When Nb₅Al₄C₈ in R3̄m is calculated with DFT-r2SCAN, the shear modulus μ is 164 GPa and the tensile modulus is 402 GPa.
When YFeIrO6 in P312 is calculated with r2SCAN+U, the density ρ is 6.51 g/cm3 and the formation energy with respect to competing phases is 20 meV atom⁻¹.
We ran HSEsol on Ruddlesden-Popper Ba₂SnO₄ and found that its calculated lowest direct bandgap is 5.00 eV and its density ρ is 6.83 g/cm3. Experiment gives Ba2SnO4 (I4/mmm) a density of 6.4 g/cm³ (nanostructure, experimental, nanocrystalline powder, hydrostatic in toluene).
When KAu₄In₂ in I4/mcm (spin polarisation off) is calculated with DFT-r2SCAN, the formation energy is -0.34 eV/atom.
When Sr₃SCl₄ in P3m1 is calculated with DFT-r2SCAN, the density ρ is 2.93 g/cm3, the formation energy with respect to competing phases is 60 meV atom⁻¹ and the E_coh is 4.39 eV/atom.
When Cs₂CdI₂Cl₄ in P4/mmm is calculated with DFT-HSE06, the calculated lowest direct bandgap is 2.62 eV.
When Bi₂Al₄O₉ in Pbam is calculated with DFT-HSE06, the calculated lowest direct bandgap is 4.20 eV, the density ρ is 6.21 g/cm3 and the formation energy with respect to competing phases is -27 meV atom⁻¹. In experiments on it, the density is 6.12 g/cm³.
We ran DFT-r2SCAN on Li₄UO₅ in I4/m (spin polarisation off) and found that its K0 is 88 GPa.